Calculated properties

[r2SCAN] AuPd3Sb8(0001) surface in R-3, 11.3 Å film: avg. NN distance rNN = 2.702 Å, extent of the slab's atomic coordinates along the surface normal = 10.66 Å, shortest interatomic distance = 2.635 Å
[PBEsol] Co3Fe4Ni2Pt(110) surface in P4mm, 6.0 Å film: avg. NN distance rNN = 2.380 Å, extent of the slab's atomic coordinates along the surface normal = 4.126 Å, shortest interatomic distance = 2.312 Å
[r2SCAN] IrRhNi2Al4 in R-3m, (11-20) surface, 10.4 Å film: avg. NN distance rNN = 2.487 Å, extent of the slab's atomic coordinates along the surface normal = 8.520 Å, shortest interatomic distance = 2.419 Å
[PBEsol] Se2SmTl(11-20) surface in R-3m, 4.2 Å film: avg. NN distance rNN = 2.830 Å, extent of the slab's atomic coordinates along the surface normal = 1.993 Å, shortest interatomic distance = 2.777 Å
[r2SCAN] Sc4PdNi3 in R-3m, (10-10) surface, 6.5 Å film: avg. NN distance rNN = 2.606 Å, extent of the slab's atomic coordinates along the surface normal = 5.182 Å, shortest interatomic distance = 2.458 Å
[r2SCAN] PtNiGe2 in P21/m, (010) surface, 7.2 Å film: avg. NN distance rNN = 2.363 Å, extent of the slab's atomic coordinates along the surface normal = 5.520 Å, shortest interatomic distance = 2.302 Å
[r2SCAN] Hf3Zn2(110) surface in P4/mmm, 9.1 Å film: avg. NN distance rNN = 2.825 Å, extent of the slab's atomic coordinates along the surface normal = 7.115 Å, shortest interatomic distance = 2.739 Å
[r2SCAN] IrSiY2(010) surface in Amm2, 4.1 Å film: avg. NN distance rNN = 2.572 Å, extent of the slab's atomic coordinates along the surface normal = 2.440 Å, shortest interatomic distance = 2.350 Å
[r2SCAN] Ir2Ti3W(110) surface in P4/mmm, 8.8 Å film: avg. NN distance rNN = 2.623 Å, extent of the slab's atomic coordinates along the surface normal = 6.772 Å, shortest interatomic distance = 2.523 Å
[r2SCAN] Mo3NbW(100) surface in I4mm, 6.3 Å film: avg. NN distance rNN = 2.546 Å, extent of the slab's atomic coordinates along the surface normal = 4.760 Å, shortest interatomic distance = 2.477 Å
[r2SCAN] Ta4Nb5 in P-3m1, (10-10) surface, 12.0 Å film: avg. NN distance rNN = 2.720 Å, extent of the slab's atomic coordinates along the surface normal = 10.52 Å, shortest interatomic distance = 2.550 Å
[PBEsol] Fe5Ni2PdPt2(110) surface in Pmmm, 4.3 Å film: avg. NN distance rNN = 2.450 Å, extent of the slab's atomic coordinates along the surface normal = 2.300 Å, shortest interatomic distance = 2.378 Å